| crystal | symmetry | case | theory | result |
|---|---|---|---|---|
| tetragonal Pt$_9$NbSc$_2$ | P4/mmm, No. 123 | Hf$_{Sc}$ defect, 1-in-4 replacement | PBEsol+SOC | density of states N(E) averaged over approximately E$_F$ ± 0.4 eV 0.327 states/eV per atom |
| TaPd2 | Immm | V substituting for Pd, 1 in 18 | r2SCAN+D3(BJ)-ATM | density of states N(E) averaged over approximately E$_F$ ± 0.4 eV 0.600 states/eV per atom; spin polarization around the Fermi energy 1.80 %; net μ$_{spin}$ per cell 3.385 Bohr magnetons; largest atomic spin magnetic moment 2.355 Bohr magnetons |
| monoclinic Ag$_3$TeS$_3$ | P2$_1$/m, No. 11 | - | rev-vdW-DF2 | density of states N(E) averaged over approximately E$_F$ ± 0.4 eV 0.241 states/eV per atom |
| Sr3Ag8In3 | C2/m | - | PBEsol | density of states N(E) averaged over approximately E$_F$ ± 0.4 eV 0.448 states/eV per atom |
| orthorhombic W$_2$CaB$_6$ | Immm, No. 71 | V$_{B}^{0}$ defect (3-fold site), 27-atom supercell | r2SCAN | density of states N(E) averaged over approximately E$_F$ ± 0.4 eV 0.298 states/eV per atom |
| tetragonal Ni$_3$PdLa$_2$As$_4$ | P-4m2, No. 115 | - | r2SCAN | density of states N(E) averaged over approximately E$_F$ ± 0.4 eV 0.467 states/eV per atom |
| trigonal Co$_5$Rh$_3$Ru$_4$ | P3m1, No. 156 | Pt$_{Rh}$ defect (site 1 of 3), 16.7% Pt substitution | r2SCAN | density of states N(E) averaged over approximately E$_F$ ± 0.4 eV 1.015 states/eV per atom; spin polarization around the Fermi energy -10.95 %; net μ$_{spin}$ per cell 20.87 Bohr magnetons; largest atomic spin magnetic moment 2.095 Bohr magnetons |
| GeSi6C | Amm2 | Sn substituting for Si (next to 1 C), 1 in 24 | HSE06 | density of states N(E) averaged over approximately E$_F$ ± 0.4 eV 0.056 states/eV per atom |